Na3MnCAsO7 (P21/m, monoclinic); GGA-PBE; maximum local spin moment 4.831 μ_B
In, (110) film, about 15 Å thick, with Sb for the outermost In; GGA-PBE; E_vac − EF 4.60 eV